Simulation summary

r2SCAN+U+rVV10 gives NaNi2ScO6 (space group C2/m, no. 12) an incompressibility of 69 GPa.

DFT (r2SCAN) gives the Zr3Fe2Ge2Si(1 3 0) surface (space group Cmcm, no. 63) a work function Φ of 4.19 eV.

r2SCAN+rVV10 (on a learned potential's structures, which DFT didn't relax again where its forces were small, with any size correction from that potential's own relaxations) predicts that α-Bi2O2(SeO3) has a migration energy for vacancy-mediated O diffusion along the most favorable pathway of 0.46 eV.

the study of a defect (r2SCAN, against HSE06's band edges, with one trapped carrier's self-interaction removed) predicts that Al incorporated on the Ti sublattice (AlTi) in CsTlTi2O5 (space group Cm, no. 8) has a formation energy of the dopant with the Fermi level at midgap of 0.71 eV.

DFT (r2SCAN) gives the Ta2O5(3 1 1) surface (space group C2/m, no. 12) (on: cation) an E_ads(H2O) on a metal or metalloid ion of -0.95 eV, an E_ads(NH3) on a metal or metalloid ion of -1.18 eV and a H2O adsorption energy minus NH3 adsorption energy on a metal/metalloid cation of 0.23 eV.

DFT (r2SCAN) gives the (100) surface of Ba7Nb2O12 (space group P2/c) (remark: may be polar) an E_surf of 1.01 J m-2.

HSE06+D3 predicts that TlIn2O3(OH)3 (space group Pmn21, no. 31) (element: H) has a mean binding energy of hydrogen atoms in the host's interstices of 0.63 eV, a volume expansion upon H insertion of 22.5 % and a theoretical electronic band gap with the voids filled by H atoms of 3.85 eV.

DFT (r2SCAN) predicts that Ta22TlGa5SnC16 (space group P3m1, no. 156) has a magnetic moment per atom of 0.00 μ_B/atom.